Relaxed structures from a DFT study of an O vacancy near the interface of HfO2/SiO2 on Si(110)

They can include metastable forms and reference structures, such as a clean host or a free molecule. Learned potentials proposed many of the starting structures, and made any amorphous part.

A reaction's end (H5Hf34O129Si122, charge +1), relaxed in r2SCAN:
290
Lattice="10.8885 0 0 0 11.549 0 -0.6497 0.8591 35.8661" pbc="T T T"
Si 2.402 5.854 0.167
Si 6.758 3.965 0.323
Si 8.017 6.006 0.254
Si 1.187 7.913 0.311
Si 6.712 7.983 0.25
Si 2.536 9.877 0.254
Si 7.914 10.04 0.333
Si 6.505 0.377 0.515
Si 2.588 2.14 0.464
Si 8.102 2.058 0.517
Si 1.107 3.944 0.531
Si 1.226 0.238 0.556
Si 3.932 5.968 2.073
Si 5.31 7.913 2.176
Si 3.894 9.807 2.216
Si 5.36 4.074 2.256
Si 9.336 5.984 2.254
Si 10.726 7.918 2.273
Si 9.331 9.855 2.265
Si 5.188 0.211 2.393
Si 10.755 0.181 2.441
Si 9.429 2.109 2.42
Si 3.938 2.186 2.367
Si 10.694 4.061 2.439
Si 2.596 5.991 4.108
Si 6.644 0.19 4.24
Si 6.663 4.079 4.217
Si 8.014 6.001 4.199
Si 1.194 7.896 4.2
Si 6.621 7.897 4.157
Si 2.571 9.8 4.19
Si 7.997 9.812 4.209
Si 1.249 0.193 4.291
Si 7.985 2.126 4.263
Si 2.548 2.164 4.26
Si 1.211 4.095 4.299
Si 5.284 0.204 6.148
Si 5.291 4.069 6.129
Si 3.92 5.985 6.091
Si 9.367 5.994 6.133
Si 5.286 7.897 6.096
Si 10.749 7.899 6.146
Si 3.939 9.819 6.123
Si 9.367 9.816 6.142
Si 10.73 0.199 6.155
Si 3.939 2.142 6.152
Si 9.375 2.135 6.179
Si 10.731 4.074 6.216
Si 1.235 0.2 8.029
Si 7.998 5.991 8.043
Si 6.618 7.896 8.03
Si 6.64 0.21 8.068
Si 2.583 2.137 8.075
Si 8.009 2.137 8.108
Si 1.219 4.057 8.139
Si 6.646 4.058 8.059
Si 2.588 5.97 8.067
Si 1.237 7.909 8.062
Si 2.593 9.828 8.067
Si 7.984 9.815 8.065
Si 9.422 6.004 9.912
Si 10.707 11.735 9.872
Si 3.905 2.144 10.027
Si 9.415 2.13 10.019
Si 5.322 4.034 10.008
Si 3.929 5.938 10.034
Si -0.129 7.925 9.971
Si 5.26 7.892 9.959
Si 3.924 9.834 10.035
Si 9.36 9.823 9.979
Si 5.282 11.76 9.989
Si -0.153 4.08 10.072
Si 6.867 4.027 11.816
Si 8.103 6.002 11.813
Si 6.714 7.882 11.792
Si 1.134 11.74 11.758
Si 2.38 2.176 11.858
Si 1.256 7.877 11.879
Si 8.045 9.828 11.949
Si 6.685 11.779 11.869
Si 8.128 2.065 11.995
Si 2.556 5.948 11.99
Si 2.535 9.853 11.976
Si 1.041 4.077 12.13
Si 5.382 4.105 13.54
Si 5.168 0.449 13.623
Si 3.839 2.348 13.611
Si 5.391 8.008 13.689
Si -0.11 11.711 13.715
Si 4.074 6.013 13.807
Si 9.3 6.001 13.82
Si -0.054 7.788 13.791
Si 9.506 9.69 13.848
Si 4.114 9.933 13.753
Si 9.247 1.9 14.128
Si 10.467 3.997 14.163
O 1.26 11.837 14.691
H 5.874 0.72 14.88
H 8.31 6.222 14.915
O 6.361 8.32 14.986
O 3.292 2.784 15.148
O 5.642 3.963 15.217
O 0.869 7.812 15.194
O 3.507 5.486 15.305
O 8.77 9.339 15.299
O 8.264 1.474 15.423
O 3.869 9.731 15.388
O 0.293 4.236 15.672
Si 4.112 4.042 15.845
Si 7.288 9.226 15.936
O 6.848 10.781 16.129
Si 1.266 11.53 16.263
O 0.44 10.148 16.434
Si 7.62 0.578 16.63
Si 0.952 8.618 16.579
Si 3.464 9.919 16.913
O 0.505 1.151 17.018
O 2.703 11.354 16.977
Si -0.09 4.506 17.203
O 2.445 8.679 17.212
O 4.06 3.941 17.445
O 9.448 5.402 17.369
O 7.215 8.495 17.371
O 6.538 1.405 17.544
O -0.016 7.994 17.692
O 8.784 11.639 17.664
O 1.107 5.24 18.03
O 10.431 3.181 18.054
O 4.559 9.923 18.117
Si 0.481 1.931 18.403
Si 8.676 5.754 18.718
O 7.08 5.864 18.671
O 1.944 2.322 19.017
Si 6.527 1.786 19.122
O 9.002 7.331 19.177
Hf 6.877 7.926 19.179
Si 10.507 7.995 19.237
Hf 3.661 3.727 19.341
O 7.341 3.14 19.366
Hf 9.135 11.13 19.508
Si 1.277 5.547 19.632
O -0.102 1.018 19.653
O 4.798 7.884 19.667
Si 4.248 9.46 19.656
O 5.015 2.066 19.761
O 2.861 5.595 19.895
O 7.725 9.599 19.936
O 7.259 0.591 19.999
O 0.597 6.979 20.021
O 10.395 9.43 19.984
O 9.024 4.991 20.108
O 2.738 9.747 20.108
O 0.601 4.366 20.507
O 5.044 4.766 20.507
Hf 7.022 4.548 20.718
O 5.224 10.092 20.784
Hf 1.625 1.503 21.06
O 6.702 6.702 21.051
O 3.002 2.989 21.157
Hf 4.521 6.631 21.418
Hf 6.92 10.736 21.628
O 9.048 11.258 21.551
O 3.189 12.038 21.721
Hf 10.12 4.706 21.935
Hf 4.599 2.117 21.957
O 0.741 11.208 21.976
O 6.412 3.048 22.059
O 9.538 7.37 22.108
O 3.145 7.974 22.084
Hf 2.478 10.01 22.087
Hf 9.986 9.375 22.216
O 9.509 2.859 22.647
O 8.078 4.982 22.558
O 5.655 12.019 22.601
O 7.846 9.19 22.672
O 1.068 2.139 22.864
O 3.495 5.578 22.86
Hf 7.719 7.086 22.86
O 0.952 8.751 22.906
O 0.593 5.544 23.002
O 5.626 7.469 23.13
Hf 10.201 0.844 23.203
Hf 1.817 6.986 23.48
Hf 7.65 2.845 23.666
O 3.739 10.099 23.732
O 3.8 2.902 23.759
O 8.273 0.921 23.851
O 9.867 10.466 23.885
Hf 4.785 8.594 24.54
Hf 4.03 4.817 24.586
O 6.262 10.159 24.558
Hf 4.98 11.727 24.557
O 6.098 1.866 24.743
Hf 1.916 2.294 24.772
O 8.371 6.692 24.78
O 3.374 7.17 24.899
O 0.172 1.155 25.023
O 3.137 0.772 25.276
O 2.132 4.277 25.338
Hf 8.298 10.493 25.3
O 0.717 6.809 25.37
O 7.939 3.551 25.562
Hf 7.228 5.357 26.033
O 9.748 9.212 25.989
O 6.069 7.291 26.113
Hf 9.822 7.338 26.134
H 6.672 8.046 26.417
O 8.823 11.928 26.471
O 4.516 9.294 26.586
O 5.332 11.841 26.627
Hf 6.37 2.343 26.698
O 3.951 5.497 26.666
Hf 1.74 5.688 26.842
O 1.587 2.037 26.893
O 7.3 9.562 26.886
Hf -0.138 12.05 27.032
O 4.367 2.595 27.164
Hf 3.237 0.783 27.423
O 6.257 4.284 27.413
O 8.556 6.204 27.369
O 1.705 10.849 27.391
Hf 4.402 7.411 27.477
O 0.132 4.678 27.563
O 2.428 7.581 27.65
Hf 5.805 10.227 27.911
O -0.105 7.402 27.99
Hf 1.075 9.064 28.299
O -0.473 1.764 28.44
Hf 4.418 4.211 28.427
O 2.466 4.521 28.448
O 6.773 1.733 28.501
O 10.324 10.433 28.452
Hf 1.016 3.025 28.709
O 5.365 8.548 28.926
Hf 9.757 5.679 29.001
O 4.866 6.106 29.023
O 4.305 11.433 28.987
O 2.6 1.793 29.26
O 7.912 11.277 29.48
O 8.25 4.601 29.716
Si 9.382 10.618 29.77
Si 7.261 1.171 29.919
O 0.195 4.353 30.122
O 1.665 8.99 30.111
O 4.656 3.29 30.293
O 9.026 9.159 30.256
Hf 4.078 1.123 30.592
O 8.329 2.156 30.595
O 9.725 6.769 30.64
Hf 5.325 7.211 30.659
O 10.238 11.475 30.822
O 6.01 0.902 30.892
Si 8.159 3.708 31.056
O 7.188 7.478 31.099
Si 8.738 7.901 31.211
O 3.95 8.405 31.335
O 0.39 2.278 31.547
Si 2.356 8.465 31.504
Si 0.042 3.87 31.688
Si 5.17 4.022 31.708
O 4.808 5.573 31.695
O 6.769 3.867 31.852
O 1.789 6.994 31.87
Si -0.295 0.877 32.07
O 9.377 4.052 32.088
O 3.252 11.726 32.084
O 1.09 4.62 32.656
O 9.017 8.386 32.724
O 1.981 9.454 32.709
O 4.404 3.067 32.792
O 9.248 1.145 32.913
O 0.798 11.72 32.999
Si 2.232 10.999 33.12
Si 1.271 6.17 33.16
O -0.204 6.617 33.608
Si 9.585 7.697 34.059
Si 4.35 3.043 34.435
O 2.256 6.4 34.443
Si 8.977 1.167 34.502
O 2.699 10.988 34.676
O 8.409 6.914 34.839
O 8.166 2.508 34.927
O 2.807 3.061 34.911
O 5.121 4.399 34.908
H 5.155 8.822 34.926
O 8.206 11.341 34.901
O 5.04 1.679 34.984
O -0.609 8.836 34.971
O -0.463 1.264 35.173
H -0.486 4.634 35.254

A reaction's end (H5Hf34O129Si122, charge +1), relaxed in HSE06:
290
Lattice="10.8885 0 0 0 11.549 0 -0.6497 0.8591 35.8661" pbc="T T T"
Si 2.399 5.853 0.195
Si 8.018 6.005 0.284
Si 1.182 7.909 0.333
Si 6.71 7.979 0.274
Si 2.546 9.865 0.262
Si 6.764 3.963 0.353
Si 7.907 10.039 0.351
Si 6.504 0.38 0.534
Si 2.589 2.136 0.484
Si 8.107 2.052 0.535
Si 1.234 0.226 0.572
Si 1.111 3.941 0.557
Si 3.931 5.963 2.093
Si 5.306 7.908 2.194
Si 3.894 9.801 2.229
Si 5.356 4.068 2.276
Si 9.338 5.981 2.275
Si 10.721 7.919 2.29
Si 9.329 9.855 2.277
Si 5.184 0.208 2.408
Si 9.436 2.102 2.435
Si 3.935 2.18 2.387
Si 10.762 0.173 2.457
Si 10.693 4.058 2.458
Si 2.592 5.988 4.119
Si 6.642 0.186 4.247
Si 6.662 4.073 4.229
Si 8.009 5.997 4.21
Si 1.191 7.893 4.21
Si 6.619 7.893 4.168
Si 2.569 9.796 4.199
Si 7.993 9.808 4.216
Si 1.249 0.187 4.307
Si 7.983 2.12 4.269
Si 2.542 2.16 4.274
Si 1.209 4.091 4.314
Si 5.279 0.2 6.149
Si 5.286 4.065 6.134
Si 3.916 5.98 6.097
Si 9.362 5.989 6.138
Si 5.281 7.892 6.101
Si 10.742 7.895 6.149
Si 3.937 9.814 6.126
Si 9.362 9.811 6.144
Si 10.722 0.194 6.161
Si 3.936 2.138 6.159
Si 9.37 2.131 6.183
Si 10.723 4.07 6.223
Si 1.23 0.196 8.028
Si 7.989 5.985 8.041
Si 6.612 7.891 8.031
Si 6.635 0.205 8.063
Si 2.575 2.133 8.075
Si 8 2.132 8.106
Si 1.213 4.052 8.14
Si 6.639 4.054 8.059
Si 2.58 5.965 8.067
Si 1.232 7.903 8.057
Si 2.585 9.823 8.062
Si 7.976 9.811 8.061
Si 9.417 5.997 9.902
Si 10.701 11.732 9.865
Si 3.896 2.14 10.023
Si 9.407 2.125 10.011
Si 5.309 4.03 10.001
Si 3.917 5.933 10.031
Si -0.137 7.918 9.96
Si 5.248 7.887 9.951
Si 3.912 9.828 10.025
Si 9.357 9.818 9.967
Si 5.268 11.755 9.973
Si -0.16 4.073 10.068
Si 1.125 11.74 11.749
Si 6.857 4.022 11.798
Si 8.09 5.996 11.792
Si 6.706 7.877 11.776
Si 6.67 11.769 11.844
Si 2.377 2.173 11.857
Si 1.245 7.868 11.865
Si 8.032 9.824 11.923
Si 8.107 2.056 11.974
Si 2.547 5.941 11.987
Si 2.515 9.846 11.955
Si 1.034 4.071 12.123
Si 5.382 4.101 13.528
Si 5.156 0.428 13.597
Si 3.847 2.343 13.605
Si 5.382 8.006 13.669
Si 4.092 9.919 13.721
Si -0.134 11.712 13.694
Si 4.075 6.003 13.798
Si 9.284 5.994 13.795
Si -0.08 7.784 13.766
Si 9.486 9.69 13.819
Si 9.221 1.899 14.102
Si 10.446 3.99 14.137
O 1.226 11.851 14.676
H 5.88 0.654 14.85
H 8.299 6.208 14.893
O 6.339 8.35 14.964
O 3.31 2.781 15.141
O 5.65 3.963 15.201
O 0.833 7.805 15.171
O 3.522 5.478 15.298
O 8.743 9.353 15.263
O 8.245 1.481 15.402
O 3.836 9.704 15.352
O 0.249 4.221 15.654
Si 4.127 4.037 15.839
Si 7.272 9.238 15.919
O 6.849 10.792 16.148
Si 1.254 11.523 16.239
O 0.425 10.145 16.398
Si 0.922 8.614 16.549
Si 7.619 0.598 16.624
Si 3.438 9.894 16.877
O 2.695 11.334 16.936
O 0.52 1.136 17.027
Si -0.116 4.491 17.187
O 2.413 8.665 17.181
O 7.202 8.482 17.339
O 4.071 3.926 17.438
O 9.417 5.371 17.37
O 6.546 1.432 17.542
O 8.793 11.675 17.647
O -0.05 8.004 17.664
O 10.441 3.164 18.046
O 1.077 5.24 17.997
O 4.522 9.894 18.087
Si 0.496 1.924 18.402
Si 8.657 5.747 18.716
O 7.065 5.867 18.668
O 1.954 2.311 19.021
Si 6.53 1.803 19.121
O 8.99 7.325 19.162
Hf 6.865 7.936 19.152
Si 10.493 7.995 19.212
Hf 3.663 3.706 19.334
O 7.327 3.158 19.388
Hf 9.14 11.139 19.479
Si 1.262 5.544 19.594
Si 4.227 9.468 19.637
O -0.086 1.017 19.652
O 4.779 7.895 19.667
O 5.027 2.065 19.781
O 2.848 5.572 19.845
O 7.724 9.623 19.869
O 7.277 0.611 19.979
O 0.598 6.984 19.979
O 10.386 9.433 19.951
O 9.005 4.993 20.11
O 2.74 9.797 20.126
O 0.59 4.376 20.484
O 5.022 4.766 20.528
Hf 7.002 4.568 20.729
O 5.23 10.114 20.728
O 6.694 6.726 21.02
Hf 1.635 1.474 21.067
O 3.011 2.96 21.15
Hf 4.477 6.626 21.399
O 9.049 11.267 21.527
Hf 6.915 10.75 21.57
O 3.194 12.044 21.812
Hf 10.104 4.637 21.918
Hf 4.592 2.127 22.004
O 3.118 7.974 22.037
O 0.743 11.21 21.982
O 6.387 3.099 22.122
O 9.56 7.428 22.101
Hf 2.507 10.001 22.124
Hf 9.986 9.407 22.191
O 8.076 5.012 22.549
O 7.789 9.189 22.575
O 5.679 12.014 22.615
O 9.474 2.811 22.65
O 1.042 2.145 22.843
O 3.353 5.579 22.801
Hf 7.743 7.12 22.796
O 0.954 8.789 22.895
O 0.502 5.542 22.994
O 5.605 7.288 23.146
Hf 10.206 0.817 23.215
Hf 1.749 6.995 23.428
Hf 7.649 2.767 23.689
O 3.763 2.969 23.764
O 3.799 10.011 23.755
O 8.278 0.887 23.892
O 9.828 10.437 23.875
H 5.832 4.748 24.599
Hf 3.864 4.9 24.575
Hf 4.875 8.469 24.603
O 6.294 10.096 24.604
Hf 4.986 11.642 24.561
O 6.05 1.869 24.751
Hf 1.914 2.288 24.758
O 8.31 6.75 24.766
O 3.298 7.121 24.818
O 0.216 1.113 25.006
O 3.152 0.775 25.245
O 2.043 4.303 25.29
O 0.674 6.811 25.342
Hf 8.306 10.519 25.384
O 7.831 3.613 25.507
O 5.826 7.038 25.98
O 9.761 9.227 26.029
Hf 7.174 5.494 26.077
Hf 9.803 7.351 26.108
O 8.901 11.999 26.461
O 4.536 9.227 26.577
O 5.29 11.825 26.626
Hf 6.355 2.359 26.707
O 3.818 5.447 26.677
O 1.593 2.037 26.885
Hf 1.681 5.729 26.875
O 7.371 9.799 27.025
Hf -0.097 12.045 27.049
O 4.362 2.584 27.179
O 8.567 6.164 27.343
Hf 3.25 0.786 27.412
O 6.169 4.304 27.351
O 1.737 10.828 27.387
Hf 4.447 7.349 27.473
O 0.108 4.638 27.58
O 2.45 7.582 27.623
O -0.059 7.331 27.937
Hf 5.753 10.196 27.908
Hf 1.101 9.048 28.285
Hf 4.352 4.195 28.443
O -0.433 1.738 28.474
O 6.827 1.748 28.483
O 2.42 4.566 28.503
O -0.514 10.434 28.489
Hf 1.014 3.03 28.717
O 5.374 8.498 28.927
Hf 9.763 5.662 29.016
O 4.888 6.061 29.028
O 4.3 11.434 28.987
O 2.632 1.822 29.247
O 8.009 11.338 29.548
O 8.233 4.637 29.74
Si 9.45 10.653 29.818
Si 7.301 1.201 29.917
O 0.17 4.344 30.139
O 1.696 8.953 30.089
O 4.651 3.295 30.319
O 9.071 9.205 30.317
Hf 4.096 1.129 30.588
O 8.332 2.204 30.618
O 9.727 6.803 30.611
Hf 5.341 7.208 30.655
O 6.025 0.921 30.855
O -0.55 11.485 30.863
Si 8.153 3.746 31.082
O 7.199 7.51 31.088
Si 8.748 7.923 31.22
O 3.964 8.393 31.343
Si 2.374 8.472 31.503
O 0.395 2.306 31.602
Si 0.035 3.89 31.715
Si 5.166 4.036 31.727
O 4.805 5.582 31.702
O 6.764 3.896 31.873
O 1.787 7.023 31.91
Si -0.256 0.893 32.118
O 9.373 4.092 32.109
O 3.289 11.754 32.106
O 1.091 4.647 32.662
O 9.013 8.357 32.748
O 1.993 9.499 32.67
O 4.413 3.092 32.823
O 9.27 1.127 32.939
Si 2.27 11.02 33.133
O 0.851 11.773 33.056
Si 1.274 6.187 33.189
O -0.202 6.612 33.647
Si 9.581 7.687 34.087
Si 8.973 1.153 34.524
Si 4.358 3.057 34.462
O 2.255 6.408 34.474
O 2.724 10.951 34.692
O 8.168 2.496 34.948
O 2.818 3.071 34.942
O 5.128 4.407 34.943
O 8.406 6.911 34.871
H 5.162 8.813 34.947
O 8.186 11.335 34.912
O 5.044 1.692 35.007
O -0.61 8.826 34.993
O -0.48 1.238 35.215
H -0.479 4.633 35.28

A reaction's end (H5Hf34O129Si122, charge +1), relaxed in HSE06:
290
Lattice="10.8885 0 0 0 11.549 0 -0.6497 0.8591 35.8661" pbc="T T T"
Si 2.405 5.847 0.196
Si 8.022 5.999 0.279
Si 1.187 7.901 0.335
Si 6.714 7.972 0.273
Si 2.551 9.857 0.261
Si 6.77 3.955 0.353
Si 7.911 10.031 0.351
Si 6.51 0.372 0.537
Si 8.112 2.044 0.534
Si 2.594 2.128 0.485
Si 1.24 0.218 0.574
Si 1.117 3.933 0.556
Si 3.935 5.956 2.094
Si 5.31 7.901 2.193
Si 3.898 9.794 2.228
Si 5.36 4.062 2.275
Si 9.342 5.974 2.271
Si 10.725 7.912 2.29
Si 9.334 9.848 2.277
Si 5.187 0.201 2.409
Si 9.441 2.095 2.434
Si 3.94 2.174 2.387
Si 10.767 0.166 2.458
Si 10.698 4.052 2.456
Si 2.595 5.981 4.118
Si 6.646 0.179 4.248
Si 6.666 4.067 4.228
Si 8.012 5.99 4.207
Si 1.194 7.886 4.211
Si 6.623 7.886 4.166
Si 2.572 9.789 4.198
Si 7.997 9.802 4.215
Si 1.253 0.18 4.307
Si 7.987 2.114 4.267
Si 2.545 2.154 4.272
Si 1.212 4.085 4.312
Si 5.281 0.194 6.148
Si 5.288 4.059 6.132
Si 3.918 5.974 6.095
Si 9.364 5.983 6.135
Si 5.283 7.886 6.098
Si 10.744 7.889 6.148
Si 3.939 9.808 6.125
Si 9.364 9.805 6.143
Si 10.724 0.188 6.159
Si 3.939 2.132 6.157
Si 9.372 2.125 6.181
Si 10.725 4.064 6.221
Si 7.99 5.98 8.037
Si 6.614 7.885 8.027
Si 1.231 11.739 8.026
Si 6.636 0.199 8.063
Si 2.576 2.127 8.072
Si 8.001 2.126 8.103
Si 1.214 4.046 8.137
Si 6.641 4.048 8.057
Si 2.581 5.96 8.064
Si 1.232 7.898 8.057
Si 2.585 9.818 8.06
Si 7.978 9.805 8.059
Si 9.417 5.992 9.897
Si 5.248 7.882 9.946
Si 10.701 11.726 9.862
Si 3.896 2.134 10.019
Si 9.407 2.119 10.008
Si 5.308 4.025 9.998
Si 3.918 5.928 10.027
Si -0.136 7.913 9.961
Si 3.912 9.823 10.022
Si 9.357 9.812 9.966
Si 5.268 11.749 9.971
Si -0.161 4.068 10.063
Si 1.126 11.733 11.746
Si 2.374 2.167 11.85
Si 6.853 4.019 11.796
Si 8.088 5.992 11.785
Si 6.706 7.873 11.769
Si 6.668 11.764 11.844
Si 1.248 7.862 11.866
Si 8.032 9.82 11.923
Si 8.102 2.054 11.967
Si 2.547 5.933 11.982
Si 2.517 9.84 11.954
Si 1.032 4.066 12.116
Si 5.378 4.094 13.528
Si 5.154 0.426 13.596
Si 3.841 2.338 13.599
Si 5.38 7.997 13.661
Si 4.095 9.914 13.721
Si -0.139 11.716 13.687
Si 4.072 5.996 13.793
Si 9.281 5.99 13.787
Si -0.08 7.778 13.765
Si 9.491 9.686 13.816
Si 9.214 1.898 14.092
Si 10.444 3.987 14.127
O 1.214 11.891 14.673
H 5.871 0.667 14.85
H 8.296 6.201 14.885
O 6.345 8.33 14.953
O 3.3 2.776 15.133
O 5.64 3.956 15.202
O 0.818 7.796 15.181
O 3.514 5.474 15.293
O 8.751 9.331 15.26
O 8.247 1.475 15.396
O 3.837 9.697 15.351
O 0.249 4.219 15.643
Si 4.115 4.031 15.834
Si 7.276 9.222 15.906
O 6.856 10.778 16.115
Si 1.246 11.541 16.231
O 0.423 10.158 16.363
Si 0.909 8.628 16.546
Si 7.615 0.581 16.607
Si 3.427 9.904 16.871
O 2.69 11.348 16.917
O 0.505 1.132 17.046
Si -0.117 4.504 17.172
O 2.398 8.68 17.181
O 9.42 5.394 17.343
O 7.191 8.483 17.332
O 4.047 3.919 17.433
O 6.519 1.398 17.513
O 8.779 11.669 17.649
O -0.069 8.052 17.673
O 10.439 3.183 18.038
O 1.074 5.264 17.976
O 4.504 9.912 18.086
Si 0.477 1.935 18.412
O 7.054 5.883 18.631
Si 8.646 5.767 18.682
O 1.933 2.314 19.037
Si 6.512 1.793 19.083
Hf 6.847 7.942 19.144
O 8.975 7.339 19.155
Si 10.471 8.019 19.219
O 7.292 3.165 19.306
Hf 3.628 3.714 19.327
Hf 9.124 11.158 19.49
Si 1.256 5.571 19.572
Si 4.207 9.48 19.634
O -0.113 1.035 19.664
O 5.005 2.044 19.747
O 4.771 7.911 19.659
O 2.839 5.591 19.832
O 7.701 9.637 19.855
O 7.261 0.624 19.972
O 0.582 7.002 19.97
O 10.356 9.442 19.985
O 8.988 4.998 20.068
O 2.719 9.793 20.13
O 0.584 4.404 20.457
O 5.011 4.763 20.479
Hf 6.986 4.555 20.672
O 5.209 10.137 20.719
O 6.679 6.705 21.005
Hf 1.609 1.464 21.092
O 3.011 2.946 21.158
Hf 4.475 6.623 21.386
O 9.018 11.284 21.543
Hf 6.91 10.732 21.559
O 3.184 12.02 21.789
Hf 4.613 2.071 21.913
Hf 10.114 4.749 21.884
O 6.41 3.039 22.025
O 3.089 7.97 22.022
O 0.719 11.203 22
O 9.549 7.391 22.118
Hf 2.482 9.992 22.128
Hf 9.971 9.416 22.226
O 8.061 4.999 22.513
O 7.791 9.166 22.542
O 5.667 11.973 22.649
O 9.525 2.936 22.653
O 3.426 5.586 22.806
Hf 7.708 7.097 22.804
O 1.057 2.134 22.87
O 0.934 8.788 22.939
O 0.571 5.545 22.974
O 5.596 7.383 23.101
Hf 10.136 0.889 23.264
Hf 1.787 6.99 23.438
Hf 7.669 3.01 23.641
O 3.857 2.952 23.76
O 3.8 10.004 23.776
O 8.236 1.113 23.907
O 9.742 10.497 23.887
H 5.066 2.537 24.445
Hf 3.98 4.978 24.604
Hf 4.904 8.453 24.63
O 6.337 10.061 24.628
Hf 4.992 11.559 24.557
O 5.905 1.993 24.698
Hf 1.944 2.301 24.769
O 8.316 6.734 24.756
O 3.332 7.132 24.829
O 0.218 1.146 25.027
O 3.206 0.791 25.264
O 2.133 4.268 25.325
O 0.704 6.758 25.347
Hf 8.322 10.435 25.482
O 7.865 3.564 25.595
Hf 7.123 5.453 26.035
O 5.817 7.061 25.985
O 9.803 9.171 26.023
Hf 9.82 7.283 26.102
O 8.916 11.961 26.472
O 4.552 9.27 26.605
O 5.419 11.845 26.596
Hf 6.421 2.384 26.743
O 3.854 5.473 26.714
O 1.624 2.025 26.901
Hf 1.715 5.704 26.881
O 7.408 9.709 27.102
Hf -0.067 12.051 27.056
O 4.412 2.574 27.219
O 8.593 6.135 27.322
Hf 3.277 0.799 27.423
O 6.215 4.31 27.418
O 1.752 10.833 27.393
Hf 4.457 7.377 27.506
O 0.135 4.619 27.582
O 2.465 7.589 27.618
O -0.036 7.314 27.938
Hf 5.78 10.206 27.936
Hf 1.102 9.038 28.279
O -0.419 1.739 28.476
O 6.872 1.791 28.516
Hf 4.386 4.208 28.459
O 2.445 4.548 28.515
O -0.505 10.431 28.488
Hf 1.031 3.029 28.736
Hf 9.76 5.652 28.996
O 5.369 8.527 28.965
O 4.345 11.458 28.982
O 4.891 6.084 29.057
O 2.644 1.805 29.264
O 8.021 11.35 29.547
O 8.242 4.628 29.754
Si 9.461 10.653 29.817
Si 7.327 1.213 29.944
O 0.182 4.348 30.142
O 1.704 8.945 30.082
O 4.667 3.301 30.333
O 9.066 9.212 30.32
Hf 4.114 1.14 30.603
O 9.724 6.804 30.588
O 8.358 2.204 30.656
Hf 5.343 7.217 30.687
O 6.045 0.927 30.868
O -0.538 11.483 30.864
Si 8.169 3.752 31.102
O 7.204 7.515 31.106
Si 8.756 7.922 31.215
O 3.962 8.4 31.37
Si 2.369 8.475 31.505
O 0.4 2.31 31.596
Si 0.048 3.896 31.717
Si 5.181 4.038 31.744
O 4.816 5.584 31.728
O 6.778 3.897 31.892
O 1.785 7.026 31.914
Si -0.246 0.896 32.117
O 9.39 4.104 32.125
O 3.305 11.747 32.108
O 1.111 4.644 32.664
O 9.039 8.35 32.742
O 1.974 9.507 32.663
O 4.423 3.08 32.827
O 9.281 1.119 32.943
Si 2.276 11.021 33.133
O 0.867 11.792 33.058
Si 1.284 6.183 33.194
O -0.193 6.599 33.658
Si 9.59 7.678 34.086
Si 8.978 1.144 34.526
Si 4.363 3.046 34.466
O 2.267 6.407 34.476
O 2.731 10.942 34.691
O 8.172 2.488 34.947
O 2.822 3.061 34.942
O 5.133 4.397 34.944
O 8.407 6.909 34.863
H 5.165 8.808 34.946
O 8.189 11.327 34.911
O 5.048 1.681 35.01
O -0.605 8.817 34.996
O -0.479 1.228 35.222
H -0.474 4.623 35.28
